Formula  Symmetry  Theory  Heat of formation [eV per atom]
rhombohedral CaNi3CoO8  R-3m  r2SCAN+U  -1.30